* Zn5Nb in Cmmm, (130) surface plane: DFT-r2SCAN WF 4.34 eV
* Sc3SiSe2 in C2/c, (10-1) surface plane: DFT-r2SCAN WF 3.51 eV
* Ga2AsSe in P4/mmm, (210) surface plane: DFT-r2SCAN WF 4.81 eV
* W4Nb in C2/m, (111) surface plane: DFT-r2SCAN WF 4.69 eV
* TcTi3 in Immm, (112) surface plane: DFT-r2SCAN WF 4.40 eV
* CsCl-type AlIr, (211) surface plane: DFT-PBEsol WF 4.89 eV
* Al3Ga3Nb2 in P-4m2, (112) surface plane: DFT-r2SCAN WF 4.25 eV
* Pd9Ba2Sb3 in C2/c, (110) surface plane: DFT-r2SCAN WF 3.27 eV
* Co3FeTb2 in R-3m, (02-21) surface plane: DFT-r2SCAN WF 3.18 eV
* Bi4HgPd6Sr in P-1, (100) surface plane: DFT-r2SCAN WF 4.01 eV
* Pt3Pr2 in Cmce, (001) surface plane: DFT-r2SCAN WF 2.80 eV
* MnNi6Zn in P4/mmm, (101) surface: DFT-r2SCAN WF 4.41 eV